Calculations on a Zn atom (neighbours O at 2.02, 2.06, 2.07 and 2.12 Å; H at 1.72 Å; nearest metal Zn at 2.82 Å; 1.72 Å from the defect) at an O vacancy holding one H (charge +1; as H on metal; the missing O was bonded to 2 Ga and 1 Zn; nearest metals Ga at 1.8 Å, Ga at 2.0 Å, Zn at 2.7 Å, Zn at 2.9 Å and Zn at 3.2 Å) in a-InGaZnO4 model prepared by cooling at 3 K/ps with r²SCAN (remark: not checked against measurements; a learned potential made the glass; without the cell's charged background, about 0.2 eV higher per unit of positive charge; with the core hole its sign may differ) yield a Zn 1s binding energy shift in the initial-state approximation, relative to the Zn mean in the pristine film of 0.20 eV and an initial-state contribution to the Zn 1s binding energy shift, referenced to the same atom with no defect present of -0.18 eV.

Calculations on a single Rh adatom at an A step (with a square microfacet), with Ge in every second site of its edge, of Rh(111) with GGA-PBEsol (remark: the adatom is metastable, as it's lower once it enters or rearranges the surface; the added element's arrangement is assumed) yield an energy at the lower step edge relative to the terrace of -1.311 eV.

Calculations on one Ir atom on free-standing graphene with a single C vacancy with HSE06+rVV10 on r2SCAN+rVV10 geometries (remark: the same calculation in r2SCAN+rVV10 missed its lab check) yield an Eb at the lowest-energy site, relative to the free atom (positive = bound) of 9.36 eV, a transition-state energy for penetration relative to the free atom of -5.65 eV, an energy relative to an adatom on the pristine sheet at its deepest site of -8.18 eV and an ETS for penetration vs. adatom on the pristine sheet of -4.47 eV.

With transition-state theory on rev-vdW-DF2//r2SCAN+rVV10, we obtain for the reaction AlCH3(g) + H* → AlH(CH3)* (insertion in a surface bond) at a surface Si atom on H-passivated 4H-SiC(0001) (0.98 nm² supercell) (remark: not checked against measurements) a log10(rate/s⁻¹) per free site from the gas at 1 Torr, 1100 °C of 1.4, a log10(rate/s⁻¹) per free site from the gas at 1 Torr, 1350 °C of 1.6 and a log10(rate/s⁻¹) per free site from the gas at 1 Torr, 1600 °C of 1.9.

Calculations on the gas-phase dissociative electron attachment e⁻ + TeCl(OMe) → TeCl + OCH3⁻ with PBE0-D3(BJ)//ωB97X-D3(BJ) (remark: not checked against measurements) yield a thermochemical threshold at 0 K of 0.69 eV.

Calculations on the reaction TiCpCl3* + Al(CH3)3* → Al(CH3)3Cl* + TiCpCl2* on Al-terminated Al3Ti(110) with harmonic transition-state theory on RPBE//rev-vdW-DF2 (remark: only an estimate, as no saddle converged) yield a 200 °C forward rate constant per site at unit coverages, log10(k/s⁻¹) of 2.0, a 300 °C forward rate constant per site at unit coverages, log10(k/s⁻¹) of 3.9, a 400 °C forward rate constant per site at unit coverages, log10(k/s⁻¹) of 5.2 and a log10 of the reverse rate constant in s⁻¹ at 300 °C, per site at unit coverages of 0.6.

With PBE0-D3(BJ)/SMD//B3LYP-D4, we obtain for the aqueous reaction H2O + Si(OH)3(SnH3) → Si(OH)4 + SnH4 (undissociated molecules at 1 mol/L in pure water, no explicit solvent) (remark: checked against only a few measurements) a change in Gibbs energy on reaction at 25 °C of -91.9 kJ/mol.

With scalar-relativistic r2SCAN, we obtain for an isolated pair of neutral Rh and Re atoms (lowest electronic state found) a HOMO energy at 0.9 Å of -4.61 eV, a HOMO energy at 1 Å of -4.50 eV, a HOMO energy at 1.1 Å of -4.46 eV, a HOMO energy at 1.2 Å of -3.50 eV, a HOMO energy at 1.3 Å of -3.72 eV and a HOMO energy at 1.4 Å of -3.89 eV.

Calculations on an N atom (bonded to 2 C and Si, and to Si of the surface; one of 2 alike) of intact adsorbed SiH2(NMe2)2 on pristine CoSi2(111) terminated by a complete Si–Co–Si triple layer (adsorption density 0.91 nm⁻²) with r2SCAN on r2SCAN+rVV10 geometries (remark: partly dissociated, with a bond stretched by over 18%) yield a Bader effective charge of nitrogen in the ground state of -1.59 e, a final-state Bader charge of N, including the core-hole charge of -1.38 e and a screening electrons gained by the adsorbate with the core hole (Bader count, which overstates charge transfer) of 0.50.

Calculations on the reaction SiHCl3(g) → SiHCl2* + Cl* (dissociative adsorption; the two halves go to the two atoms of one dimer) at whichever two nearby dimer atoms give the lowest path (bare Si and bare Si) on clean Si(001)-2×1 with −3.0% in-plane biaxial strain (2.22 nm² supercell) with HSE06-D3(BJ)//r2SCAN+rVV10 (remark: r2SCAN+rVV10 missed its lab check on barriers) yield an Ea (relative to the adsorbed state) of 0.15 eV, an apparent barrier referenced to separated reactants of -0.43 eV, a barrier for the reverse reaction of 2.21 eV and a maximum uphill energy along the reaction pathway, from any state to any later one of 0.15 eV.

With r2SCAN+rVV10, we obtain for one Ni atom on free-standing monolayer 1H-MoS2 with a 21.8° tilt boundary of pentagons and heptagons, with S-S bonds (where it lands) a QB(Ni) of 0.33 e, a Ni magnetic moment (Hirshfeld) of 0.36 μB, a total magnetization of 0 μB, a shortest Ni–S interatomic distance of 2.14 Å and a shortest Ni–Mo interatomic distance of 2.58 Å.

Calculations on the asymmetric 41.0° grain boundary (1 -11 7)/(3 -3 1) (Σ57) in CsCl-type RuAl with LAK + Landauer transport (remark: the same calculation in r2SCAN missed its lab check on pure metals' clean boundaries; a form of nearly equal energy has another resistance) yield an area-normalized resistance of 1.41 fΩ m², a mean reflection coefficient for electrons arriving from the (1 -11 7) grain of 65.4 %, a mean reflection coefficient for electrons arriving from the (3 -3 1) grain of 66.0 % and a Landauer conductance per unit area of 0.4649 ×10¹⁵ S/m².

With r2SCAN+rVV10, we obtain for the reaction H* + H* → H2(g) (recombinative desorption) at neighbouring atoms of two dimers in one row (Si-H and Si-H) on otherwise clean Si(001)-2×1, with one As atom in the nearest like top site that isn't bonded to the site (2.36 nm² cell) (remark: not checked against measurements; a bare dimer is flat rather than buckled in some state; includes a rearrangement after desorption) a product desorption energy of -0.11 eV.

With a collision-limit estimate on ωB97M(2)//PBE0-D3(BJ), we obtain for the gas-phase reaction MoCpH(CO)3 → MoH(CO)3 + Cp (remark: not checked against measurements; far from the other functionals) a log10 of an upper bound on the high-pressure rate constant in s⁻¹ at 200 °C of -37.9, a log10 of an upper bound on the high-pressure rate constant in s⁻¹ at 300 °C of -27.6 and a log10 of an upper bound on the high-pressure rate constant in s⁻¹ at 400 °C of -20.4.

Calculations on N on O's site in beta-Ga2O3 [C2/m] (threefold (two tetrahedral Ga neighbors) O site, neutral, 1 unpaired electron, 1e20 defects/cm³, averaged over directions) with HSE06 (partly with r2SCAN force constants) + T-matrix and Boltzmann transport (remark: the same calculation in r2SCAN missed its lab check; leaves out scattering by the defect's spin or reorientation) yield a LTC at 300 K with the defect modelled solely by its mass difference ΔM of 16.2 W/m·K and a κ_lat at 300 K with the defect modeled as a pure force-constant perturbation of 16.0 W/m·K.

Calculations on the reaction C2H7ClNSi* + H* → C2H8ClNSi at a full inhibitor layer of dichlorodimethylsilane (bound by SiMe2Cl2 + H* → SiC2H6Cl* + HCl; 2.6 per nm²) on amorphous Si3N4 with 4.3×10¹⁴ cm⁻² NH2 and 4.3×10¹⁴ cm⁻² NH (surface cell area 1.16 nm²) with r2SCAN+rVV10 (remark: this method missed its lab check on layers' densities and losses; its edge-sharing tetrahedra may be unusually reactive; one patch of a glass that a learned potential made; the slab has a lower form) yield a reaction energy to the separated products of 3.49 eV.